DFT results

Task: estimate the r2SCAN+rVV10 result for monoclinic Cs₂NaBAs₂ (space group C2/m).
Answer: minimum boron–arsenic bond distance d_min 1.87 Å, minimum sodium–arsenic bond distance d_min 2.96 Å and minimum cesium–boron bond distance d_min 3.41 Å

Q: What does r²SCAN give for Zr2Ti2Co (space group C2/m)?
A: The bulk modulus B0 is 107 GPa.

Q: What does r2SCAN+U give for triclinic Sr₆MgW₄O₁₈ (space group P1)?
A: The pressure coefficient of the band gap dE_g/dP is -15.6 meV/GPa, the computed volume deformation potential of the band gap aV is 1.33 eV, the computed logarithmic volume derivative of the minimum direct bandgap is 1.57 eV, the volume dependence of the magnetic moment, ∂ln m/∂ln V is 0.10 and the bulk modulus B is 85.3 GPa.

Q: What does r²SCAN give for tetragonal FeAlGe (space group I4mm)?
A: The E_form is 0.0 eV atom⁻¹.